Computed values

tetragonal In6Ir (#123), at 2 GPa | r2SCAN | volume per atom 23.3 Å³/atom
tetragonal InNb2Hf2 (#139) | BEEF-vdW | volume per atom 20.5 Å³/atom
tetragonal Pd2Zr2Ca (#139) | HSE06 | bulk elastic modulus 88 GPa
monoclinic AlInCaCl4F2 (#5) | optPBE-vdW (remark: doubtful) | harmonic average of the effective mass of holes over crystal directions 1.953 m₀
trigonal TiSb2O6F2 (#147) | LDA | computed E_gap 2.75 eV
RbKAs2F8 (C2) | HISS+SOC | computed direct band gap 7.119 eV
tetragonal Mo3TaNb2 (#99) | TM | electronic density of states near the Fermi level (within about 0.2 eV) 0.646 states/eV per atom
orthorhombic Fe3V5 (#65) | r2SCAN (remark: doubtful) | E_form -0.08 eV/atom
orthorhombic LiHSe (#40) | PET-OMAD-S (machine-learned potential) (remark: doubtful: it relaxed to a cell whose proportions differ from the given one's by over 8%) | lowest q = 0 optical phonon frequency ν_opt (minus sign if imaginary) 71.02 1/cm
hexagonal BCl3 (#176) | HSE06+BSE | electron–hole binding energy of the lowest direct excitonic state 3.564 eV | first bright exciton energy E_X 4.606 eV | refractive index at 589 nm including excitonic effects 1.696
K2Li4BiAs (Pmm2) | LMBJ | conduction-band effective mass 0.27 m₀
AgCdSn (I4mm) | LDA | electronic density of states near the Fermi level (within about 0.2 eV) 0.363 states/eV per atom
tetragonal RuLaSi3 (#107) | PBEsol | E_form -0.77 eV/atom
Ag4Cl3Br (I-42m), +0.75% uniaxial strain along [001] | PBEsol | strain energy per atom 0.018 meV/atom | uniaxial tensile stress (negative in compression) 0.030 GPa
orthorhombic LiCuLa2Si2 (#38) | r2SCAN | volume per atom 22.3 Å³/atom
orthorhombic Mo2ReNbSe8 (#25), +3% biaxial strain in the (010) plane, other dimensions held | r2SCAN+rVV10 | mean NN distance 2.548 Å | shortest center-to-vertex distance in the Nb coordination polyhedron 2.590 Å | longest Nb bond length in the first coordination shell 2.597 Å
rhombohedral ordered MgS0.5Te0.5 (#166) | LC-ωPBE | computed direct band gap 6.550 eV
orthorhombic ordered Cd0.75Zn0.25Te (#38), -1.5% uniaxial strain along [100] | HSE06 (remark: without LO-TO splitting) | highest optical phonon frequency at Γ 160 1/cm
HgZnSTe (I212121), +1.5% uniaxial strain along [001] | LDA (remark: doubtful: the gap is so narrow that the bands may be crossed or inverted) | computed E_gap 0.04 eV
triclinic MgLiBO3 (#2) | r2SCAN+D3(BJ)-ATM | average ε_∞ 2.602 | static refractive index n(0) averaged over directions 1.613
rhombohedral YK3I6 (#148) | LAK | harmonic average of the effective mass of holes over crystal directions 0.904 m₀
InAl3P2As2 (P3m1) | r2SCAN | lattice parameter a 4.010 Å | lattice parameter c 13.19 Å | crystallographic density D_x 3.684 g/cm3 | mean NN distance 2.422 Å
orthorhombic ScSbO4 (#65), +1.6% uniaxial strain along [010] | r2SCAN | strain energy per atom 2.463 meV/atom | uniaxial tensile stress (negative in compression) 4.424 GPa
MgIn2 (R32) | vdW-DF-cx | computed E_gap 0.00 eV